[HSE06 on r²SCAN+rVV10 geometries] zinc blende Al0.75Sc0.25N with Lu on 12.5% of the cation sites, stress-free, one quasi-random Al30Sc12Lu6N48 cell (remark: this method missed its lab check): computed band gap (counting any defect levels) = 3.9 eV
[r²SCAN+rVV10] rutile-phase TiO2, epitaxial (001) film, -0.5% in-plane biaxial strain, P42/mnm symmetry (remark: not checked against measurements): computed band gap = 2.2 eV
[HSE06 on r²SCAN+rVV10 geometries] polar orthorhombic (Pca21) Hf0.5Zr0.5O2 with Gd on 6.25% of the cation sites, Ge on 3.12% of the cation sites and compensating vacancies on 1.56% of the O sites, stress-free, one quasi-random Zr15Hf14Gd2GeO63 cell, uniform polarization reversal with oxygen crossing the cation planes, through Pbcm (remark: 4f levels left out): computed band gap (at the transition state) = 5.0 eV
[DD-PBE0 on r²SCAN+rVV10 geometries] Y/Sb co-substituted anatase TiO2 with 1 Y and 1 Sb on the Ti sublattice per 8 f.u., lowest-energy config. found, stress σ = 0, s.g. P1 (remark: not checked against measurements): computed band gap = 3.9 eV
[r²SCAN+rVV10] Ca-Zr codoped zincblende AlN with 25% and 25% of the cations replaced, respectively, fully relaxed, single Al24Ca12Zr12N48 SQS (remark: the same calculation in HSE06 missed its lab check): computed band gap (counting any defect levels) = 1.7 eV
[HSE06 on r²SCAN+rVV10 geometries] rocksalt MgO with 2 Mg replaced by Be in a supercell of 16 formula units, single quasirandom supercell with Cm symmetry at zero stress (remark: not checked against measurements): computed band gap = 6.4 eV
[HSE06 on r²SCAN+rVV10 geometries] Pca2₁ Hf0.5Zr0.5O2 with 12.5% Lu on cation sites, compensated by vacancies on 3.12% of O sites, fully relaxed, one Hf14Zr14Lu4O62 SQS, uniform switching through the tetragonal P4_2/nmc structure: computed band gap (at the transition state) = 5.4 eV
[DFT-HSE06] wurtzite AlN alloyed with In and Y at 16.7% and 16.7% of the cation sites, respectively, fully relaxed, single Al32In8Y8N48 SQS (remark: this method missed its lab check): computed band gap (counting any defect levels) = 3.5 eV
[DFT-r2SCAN] Hf0.5Zr0.5O2:Mn (9.38 cat%) in the monoclinic P21/c phase with compensating V_O on 4.69% of sites, fully relaxed, single Zr15Hf14Mn3O61 SQS (remark: not checked against measurements): computed band gap (counting any defect levels) = 1.8 eV
[DFT-PBEsol] wurtzite AlN doped with Zr (12.5% of cation sites), charge-compensated by cation vacancies (4.17% of cation sites), fully relaxed, single Al40Zr6N48 SQS (remark: the same calculation in HSE06 missed its lab check): computed band gap (counting any defect levels) = 2.4 eV
[DFT (LDA)] wurtzite AlN with Sc on 8.33% of the cation sites, (0001) film at +2% biaxial strain, one quasi-random Al44Sc4N48 cell (remark: the same calculation in HSE06 missed its lab check): computed band gap (counting any defect levels) = 3.8 eV
[DFT-r2SCAN] rock salt-type AlN:Zn,Ta (8.33% Zn, 4.17% Ta, relative to all cations), fully relaxed, single Al42Zn4Ta2N48 SQS (remark: the same calculation in HSE06 missed its lab check): computed band gap (counting any defect levels) = 1.9 eV